Calculated properties

According to r²SCAN and r²SCAN+rVV10, SnBF$_5$ (space group Cc) has a static dielectric constant κ of 11.0. At the HSE06 + SOC level, holes in CuC3N3H4Br (space group P-1) (remark: The holes are so heavy that they may hop rather than move in bands, which the calculation assumes) shows a thermoelectric power at 900 K and a carrier density of 1e+18 cm⁻³ of 797 uV/K, a thermoelectric power at 900 K and a carrier density of 1e+19 cm⁻³ of 599 uV/K, a thermoelectric power at 900 K and a carrier density of 1e+20 cm⁻³ of 400 uV/K and a thermoelectric power at 900 K and a carrier density of 1e+21 cm⁻³ of 200 uV/K. According to r2SCAN meta-GGA, Sr$_5$As$_3$O$_{12}$F apatite has a vibrational contribution to the free energy at 50 K of 62 meV atom⁻¹, a vibrational contribution to the free energy at 100 K of 60 meV atom⁻¹, a vibrational contribution to the free energy at 200 K of 47 meV atom⁻¹, a vibrational contribution to the free energy at 298 K of 26 meV atom⁻¹, a vibrational contribution to the free energy at 600 K of -75 meV atom⁻¹ and a vibrational contribution to the free energy at 1000 K of -264 meV atom⁻¹. At the HSE06 hybrid DFT level, BaZrB$_2$O$_6$ (space group R$\bar{3}$) shows an optical dielectric constant of 3.13, a refr. index of 1.77, a n$_{max}$ − n$_{min}$ of 0.135, a normal-incidence reflectivity from ε$_∞$ of 0.077 and an electronic polarizability α$_e$ of 13.0 Å³ per formula unit. According to HSE06 hybrid DFT, electrons in zircon-type VHoO$_4$ has a maximum PF/τ at 300 K of 4.3 ×10¹⁰ W/(m K² s), a maximum PF/τ at 600 K of 12 ×10¹⁰ W/(m K² s) and a maximum PF/τ at 900 K of 20 ×10¹⁰ W/(m K² s). According to r²SCAN + SOC, electrons in AlGaZnTe$_3$Se (space group P1) has a thermoelectric power at 300 K and a carrier density of 1e+18 cm⁻³ of -387 uV/K, a thermoelectric power at 300 K and a carrier density of 1e+19 cm⁻³ of -199 uV/K, a thermoelectric power at 300 K and a carrier density of 1e+20 cm⁻³ of -77 uV/K and a thermoelectric power at 300 K and a carrier density of 1e+21 cm⁻³ of -37 uV/K. According to r²SCAN+rVV10, W2Se3S (space group P-6m2) (at 300 K) has a Λ$_{median}$ of heat-carrying phonons of 230 nm, a median v$_g$ of heat-carrying phonons of 2.6 km/s and a median lifetime of heat-carrying phonons of 62 ps. At the r²SCAN + SOC level, Ag2HgGeS4 (space group Pc) (remark: The undoped crystal's own electrons and holes change the coefficient by 10 μV/K or more up to 10¹⁹ per cm³ at 900 K, and the second set's often at heavier doping and lower temperature too. Those values hang on the gap, and on giving electrons and holes the same relaxation time. r2SCAN usually makes a gap too narrow. HSE06 gives these bands a gap of 1.54 eV) shows a Seebeck coefficient along the most conductive principal axis at 600 K without doping of -606 uV/K, a Seebeck coefficient along the most conductive principal axis at 900 K without doping of -408 uV/K, a 600 K undoped thermopower along the axis of second-highest σ of -591 uV/K, a 900 K undoped thermopower along the axis of second-highest σ of -406 uV/K, an intrinsic Seebeck coefficient along the least conductive principal axis at 600 K of -594 uV/K and an intrinsic Seebeck coefficient along the least conductive principal axis at 900 K of -410 uV/K. At the r²SCAN+U and HSE06 level, SrFe$_2$P$_2$O$_8$ (space group P2$_1$/c) shows a wavenumber of the most intense infrared band of 1024 cm^-1, a maximum IR mode intensity of 1034 km/mol, a total infrared absorption intensity of 8359 km/mol and a max. polar LO freq. of 1162 cm^-1. According to r²SCAN+U, Mn$_2$Ca$_2$O$_5$ (space group Pbam) has a convex hull distance ΔE$_{hull}$ of 33 meV atom⁻¹ and a mass per unit volume of 4.35 g/cm3. According to r2SCAN meta-GGA, Ti$_2$CrAl$_2$CuS$_8$ (space group Cm) has an average phonon frequency of the Cu atoms of 142 cm^-1, an average phonon frequency of the Al atoms of 286 cm^-1, an average phonon frequency of the Cr atoms of 219 cm^-1, an average phonon frequency of the Ti atoms of 220 cm^-1 and an average phonon frequency of the S atoms of 272 cm^-1. At the r2SCAN meta-GGA level, α-SnF2 (space group C2/c) shows a wavenumber of the most intense infrared band of 407 cm^-1, a maximum IR mode intensity of 191 km/mol, a total infrared absorption intensity of 1296 km/mol and a max. polar LO freq. of 509 cm^-1.